DFT results

RbSeBr₃ in P1 by r2SCAN+rVV10 => electron effective mass m_n* (density of states) 3.6 m_e, effective density of states in the conduction band at 300 K 1.7e+20 cm^-3, E_CB2 − E_CB1 0.44 eV, m_h* 5.5 m_e, hole DOS mass m_dh 6.5 m_e, VB effective density of states at 300 K 4.2e+20 cm^-3
Ti3GaC in C2/m by r2SCAN meta-GGA => Ti 3d contribution to N(E_F) in states per eV per Ti atom 0.96, Ga 4s contribution to N(E_F) in states per eV per Ga atom 0.010, Ga 4p contribution to N(E_F) in states per eV per Ga atom 0.17, C 2p contribution to N(E_F) in states per eV per C atom 0.068
Mg₂Ag₅ in C2/c by r2SCAN meta-GGA => ΔE_f -0.1 eV/atom
Li2Ni(CO3)2 in P21/c by r2SCAN+U => cell volume per atom 10 Å^3/atom
YNi₄P₂ in R3̄m by r2SCAN meta-GGA => mean Bader atomic volume of yttrium 14.5 Å3, mean Bader atomic volume of nickel 11.2 Å3, mean Bader atomic volume of phosphorus 16.5 Å3
BaIr₂In₉ in P6/mmm by r2SCAN meta-GGA => ε_1 at 633 nm -6.4, imaginary part of the dielectric function at 633 nm 29
NbON (niobium(V) oxynitride) in C2/m by r2SCAN meta-GGA => 44 component of the elastic stiffness tensor in Voigt notation 46.4 GPa, 55 component of the elastic stiffness tensor in Voigt notation 49.1 GPa, 66 component of the elastic stiffness tensor in Voigt notation 56.2 GPa, 15 component of the elastic stiffness tensor in Voigt notation -0.5 GPa, 25 component of the elastic stiffness tensor in Voigt notation -4.6 GPa, 35 component of the elastic stiffness tensor in Voigt notation -10.3 GPa
ScIr₄Sn₆ in I4̄2m by r2SCAN meta-GGA (remark: metallic, and in good metals electrons carry most of the heat) => bulk/shear modulus ratio 2.35, P-wave velocity V_P 4.49 km s⁻¹, shear-wave speed c_s 2.34 km s⁻¹, average elastic wave velocity v_m 2.62 km s⁻¹, T_Debye 282 K, minimum lattice thermal conductivity κ_min 0.67 W/mK